a mean-field microkinetic model on optB88-vdW//rev-vdW-DF2 (worse than guessing on published processes) predicts that thermal ALD of NiSi on Ni/Si-terminated NiSi(010) (axes b < a < c) from Ni(CH2CHCH2)2, then SiH4, then H2 (doses: 10 Pa for 2 s then 100 Pa for 10 s then 100 Pa for 10 s, with 5 s purges) (remark: this model missed its lab check; growth from the precursor alone may be false; the precursor already loosens a ligand as it lands; the model has no sink for the precursor's carbon, so any that stays limits growth; no sign that the precursor is stable; saturation is unsure, as dense layers rebuild the surface) has an ALD window upper limit (scan range 50–400 °C) of 50 °C.

a mean-field microkinetic model on optB88-vdW//rev-vdW-DF2 (worse than guessing on published processes) predicts that thermal atomic layer deposition of iridium on Ir(100) from IrCp(cod) followed by O2 and then H2 (doses: 10 Pa for 2 s then 100 Pa for 10 s then 100 Pa for 10 s, with 5 s purges, cod: 1,5-cyclooctadiene) (remark: this model missed its lab check; the model has no sink for the precursor's carbon, so any that stays limits growth; no sign that the precursor is stable; near this end, the outcome rests on a by-product's vapour pressure, which is very unsure; near this end, etching may be this functional's error) has an ALD window upper limit (scan range 50–400 °C) of 375 °C.

a mean-field microkinetic model on rev-vdW-DF2 (worse than guessing on published processes) predicts that thermal ALD of W on W(110) from W(CH3)6, then N2O (doses: 10 Pa for 2 s then 100 Pa for 10 s, with 5 s purges) (remark: this model missed its lab check; the model has no sink for the precursor's carbon, so any that stays limits growth; no sign that the precursor is stable; saturation is unsure, as dense layers rebuild the surface; rests on which adsorbates are assumed to crowd each other; the precursor may go on decomposing, so the real window may end far lower; the film may be impure) has an ALD window upper limit (scan range 50–400 °C) of 400 °C.

a mean-field microkinetic model on r²SCAN+rVV10//rev-vdW-DF2 (worse than guessing on published processes) gives Rh thermal ALD on Rh(211) with Rh(acac)(COD) as the precursor and H2O as the co-reactant (doses: 10 Pa for 2 s then 100 Pa for 10 s, with 5 s purges, acac: acetylacetonate, cod: 1,5-cyclooctadiene) (remark: this model missed its lab check; every site acts as a step edge in the model; the precursor already loosens a ligand as it lands; the model has no sink for the precursor's carbon, so any that stays limits growth; no sign that the precursor is stable; the slab's lower magnetic state isn't used) an ALD window upper limit (scan range 50–400 °C) of 400 °C.